First-principles data

crystal & space group & method & result \\
\hline
Mg$_3$Rh$_3$Ga$_2$B & P-62m & r²SCAN & imaginary dielectric function ε$_2$ (interband only) at 0.5 eV 61; imaginary dielectric function ε$_2$ (interband only) at 0.75 eV 60; imaginary dielectric function ε$_2$ (interband only) at 1 eV 33; imaginary dielectric function ε$_2$ (interband only) at 1.25 eV 31; imaginary dielectric function ε$_2$ (interband only) at 1.5 eV 27; imaginary dielectric function ε$_2$ (interband only) at 2 eV 20 \\
MgZrRh & Pnma & r²SCAN & EFG V$_{zz}$ (Mg) 0.90 ×10²¹ V/m²; η of the EFG at Mg 0.91; abs(C$_Q$) for Mg 4.33 MHz; position of the highest-frequency peak in the magnesium NQR spectrum 1.16 MHz; EFG V$_{zz}$ (Zr) 4.39 ×10²¹ V/m²; η of the EFG at Zr 0.11 \\
CaRhN & P4$_2$/mmc & r²SCAN & stiffness matrix element C$_{11}$ 372 GPa; stiffness matrix element C$_{12}$ 62.3 GPa; stiffness matrix element C$_{13}$ 67.0 GPa; stiffness matrix element C$_{33}$ 83.5 GPa; stiffness matrix element C$_{44}$ 39.3 GPa; stiffness matrix element C$_{66}$ 32.3 GPa \\
Sr2CaP2 & Ibam & r2SCAN+rVV10 & abs(C$_Q$) for Ca 2.20 MHz; position of the highest-frequency peak in the calcium NQR spectrum 0.422 MHz; EFG V$_{zz}$ (P) -1.19 ×10²¹ V/m²; η of the EFG at P 0.06 \\
YFeO$_4$ & I4$_1$/amd & r2SCAN+U & band gap pressure coefficient 5.7 meV/GPa; calculated band gap volume deformation potential -0.68 eV; calculated volume deformation potential of the minimum direct band gap -1.19 eV; d ln M/d ln V 0.30; bulk modulus (K) 120 GPa \\
K$_2$Hg$_3$Ge$_2$Se$_8$ & Aea2 & r2SCAN+rVV10 & average net Bader charge per K atom 0.82 e; average net Bader charge per Hg atom 0.41 e; average net Bader charge per Ge atom 1.04 e; average net Bader charge per Se atom -0.62 e \\
Ce$_3$CI$_5$ & P-1 & r2SCAN+U & Ce spin moment magnitude (with SOC) 1.00 μ_B \\
Na$_2$TlMoF$_6$ & P2$_1$/c & r2SCAN+U & enthalpy of formation -2.71 eV atom⁻¹ \\
AgNb3S6 & P63/mcm & r²SCAN & lightness in the CIE L*a*b* color space 64; CIELAB red-green coordinate a* -1; b* -9; C* 9 \\
Sr$_6$N$_3$ClF$_2$ & P-3m1 & HSE & calculated E$_g$^dir 2.78 eV; calculated energy gap including spin-orbit interaction 2.64 eV \\
MoCo$_3$Ga$_2$ & P4/mmm & r²SCAN & enthalpy of formation -0.10 eV atom⁻¹ \\
SrMn(SeO$_4$)$_2$ & R-3 & r2SCAN+U & band gap pressure coefficient -21.3 meV/GPa; calculated band gap volume deformation potential 1.20 eV; calculated volume deformation potential of the minimum direct band gap 1.06 eV; d ln M/d ln V 0.00; bulk modulus (K) 56.2 GPa \\